Simulation summary

## Ca1 La1 Mn1 Nb1 O6 (No. 7)
r2SCAN+U and HSE06 results
remark: signs depend on the cell's orientation
piezoelectric modulus d11: 2.4 pC/N
piezoelectric modulus d12: -3.2 pC/N
piezoelectric modulus d13: 0.2 pC/N
piezoelectric modulus d15: 0.1 pC/N
piezoelectric modulus d24: -1.7 pC/N
piezoelectric modulus d26: -1.0 pC/N

## Ba1 Ga2 Mg2 N4 (No. 8)
r2SCAN results
remark: signs depend on the cell's orientation
piezoelectric modulus d11: -0.8 pC/N
piezoelectric modulus d12: 1.6 pC/N
piezoelectric modulus d13: -0.5 pC/N
piezoelectric modulus d15: 0.7 pC/N
piezoelectric modulus d24: -1.6 pC/N
piezoelectric modulus d26: 2.7 pC/N

## Cd1 Mg2 S5 Zn2 (No. 119)
r2SCAN results
remark: signs depend on the cell's orientation
piezoelectric modulus d15: -8.5 pC/N
piezoelectric modulus d31: -2.9 pC/N

## N11 Si6 Y3 (No. 100)
r2SCAN results
remark: signs depend on the cell's orientation
piezoelectric modulus d15: -8.8 pC/N
piezoelectric modulus d31: -0.6 pC/N
piezoelectric modulus d33: -4.3 pC/N

## Ge1 O24 P6 Ta3 (No. 146)
PBEsol+U results
remark: signs depend on the cell's orientation
piezoelectric modulus d11: 0.4 pC/N
piezoelectric modulus d14: 0.5 pC/N
piezoelectric modulus d15: -3.5 pC/N
piezoelectric modulus d22: -0.3 pC/N
piezoelectric modulus d31: -0.1 pC/N
piezoelectric modulus d33: -0.2 pC/N

## zinc indium sulfide (No. 160)
r2SCAN+rVV10 and r2SCAN results
remark: signs depend on the cell's orientation
piezoelectric modulus d15: 4.5 pC/N
piezoelectric modulus d22: -1.1 pC/N
piezoelectric modulus d31: -1.1 pC/N
piezoelectric modulus d33: 17.7 pC/N

## TlSbP2S6 (P21)
r2SCAN+rVV10 and r2SCAN results
remark: signs depend on the cell's orientation
piezoelectric modulus d14: 11.0 pC/N
piezoelectric modulus d16: -24.0 pC/N
piezoelectric modulus d21: -5.6 pC/N
piezoelectric modulus d22: -13.7 pC/N
piezoelectric modulus d23: 5.0 pC/N
piezoelectric modulus d25: 3.3 pC/N

## Cu1 In1 Mg1 Te3 (No. 8)
r2SCAN+rVV10 and r2SCAN results
remark: signs depend on the cell's orientation
piezoelectric modulus d11: 0.9 pC/N
piezoelectric modulus d12: -1.1 pC/N
piezoelectric modulus d13: -0.1 pC/N
piezoelectric modulus d15: -0.1 pC/N
piezoelectric modulus d24: 2.2 pC/N
piezoelectric modulus d26: -3.2 pC/N